First-principles data

| Compound | System | Theory | Remark | Result |
|---|---|---|---|---|
| breaking of the Al-O bond in a cluster model of Al2O3, Al(OH)2(H2O)-OAl(OH)2(H2O), on reaction with HBr in the aqueous phase | adduct-free direct pathway, 1 M etchant as a preformed complex, 3 added explicit waters | ωB97M-V/C-PCM//B3LYP-D4 | this method missed its lab check; the change with temperature is unreliable; the metal has fewer neighbors than in many solids, so may react far more easily than its film; the metal may hold too few waters; ωB97M-V's barriers on metals are below measured ones; forms with a further bridge, which can be much lower, were left out | log10(k_Eyring/s⁻¹) per bond at 80 °C with 1 mol/L pre-associated etchant 1.6 |
| breaking of the Al-Sb bond in a cluster model of AlSb, AlCl2(H2O)-SbH2, on reaction with OH⁻ in the aqueous phase | with 3 extra water molecules treated explicitly, 1 mol L⁻¹ etchant, via hydrolysis | PBE0-D3(BJ)/SMD//B3LYP-D4 | this method missed its lab check; the change with temperature is unreliable; the metal has fewer neighbors than in many solids, so may react far more easily than its film; the metal may hold too few waters; ωB97M-V's barriers on metals are below measured ones | log10 of the pseudo-first-order Eyring rate constant per bond in s⁻¹ at 80 °C and 1 mol/L etchant 8.7 |
| silicon–carbon bond cleavage by H3PO4 under aqueous conditions for SiC or SiCO modeled as the cluster SiF3-CH2SiH3 | 3 additional explicit water molecules, 1 M etchant, associative mechanism | LC-ωPBE-D3(BJ)/SMD//B3LYP-D4 | this method missed its lab check; the change with temperature is unreliable | log10 of the pseudo-first-order Eyring rate constant per bond in s⁻¹ at 80 °C and 1 mol/L etchant -10.7; log10 of the pseudo-first-order Eyring rate constant per bond in s⁻¹ at 160 °C and 1 mol/L etchant -8.3 |
| Ge-Ge bond oxidation of GeH(OH)2-GeH3 (germanium cluster model) by H2O2 with HF in aqueous solution | 3 additional explicit water molecules, 1 M preassociated etchant, stepwise oxidation | r²SCAN-D4/SMD//B3LYP-D4 | this method missed its lab check; the change with temperature is unreliable; ωB97M-V's barriers for Ge and SiGe are far above those from measured etch rates | log10(k_Eyring/s⁻¹) per bond at 80 °C with 1 mol/L pre-associated etchant -2.5 |
| NH4⁺-assisted cleavage by F⁻ of the Ge–Si bond in a Ge(OH)3-SiH3 cluster representing SiGe in water | 3 extra explicit H2O, [preassociated etchant] = 1 M, associative mechanism | PBE0-D3(BJ)/SMD//B3LYP-D4 | this method missed its lab check; the change with temperature is unreliable; ωB97M-V's barriers for Ge and SiGe are far above those from measured etch rates | log10(k_Eyring/s⁻¹) per bond at 80 °C with 1 mol/L pre-associated etchant -10.3 |
| breaking of the Si-N bond in a cluster model of SiCN, SiF3-N(CH3)SiH3, on reaction with H3PO4 in the aqueous phase | 3 additional explicit water molecules, 1 M etchant, associative mechanism | ωB97M-V/C-PCM//B3LYP-D4 | this method missed its lab check; the change with temperature is unreliable; rough, as its top isn't a saddle; ωB97M-V's Si-N barriers are far below those from measured etch rates | log10 of the pseudo-first-order Eyring rate constant per bond in s⁻¹ at 80 °C and 1 mol/L etchant 5.4; log10 of the pseudo-first-order Eyring rate constant per bond in s⁻¹ at 160 °C and 1 mol/L etchant 5.1 |
| Si-Si bond cleavage in Si(SiH3)(OH)2-SiH3 (a cluster model of silicon) by HF in aqueous solution | 2 additional explicit water molecules, 1 M etchant, associative mechanism | LC-ωPBE-D3(BJ)/SMD//B3LYP-D4 | this method missed its lab check; the change with temperature is unreliable | log10 of the pseudo-first-order Eyring rate constant per bond in s⁻¹ at 80 °C and 1 mol/L etchant -3.4 |
| aqueous-phase scission of the silicon–nitrogen bond in SiF3-N(CH3)2 (a molecular model for SiCN) by the F⁻ ion | 3 additional explicit water molecules, 1 M etchant, associative mechanism | PBE0-D3(BJ)/SMD//B3LYP-D4 | this method missed its lab check; the change with temperature is unreliable; rough, as its top isn't a saddle; ωB97M-V's Si-N barriers are far below those from measured etch rates | log10 of the pseudo-first-order Eyring rate constant per bond in s⁻¹ at 80 °C and 1 mol/L etchant 5.2 |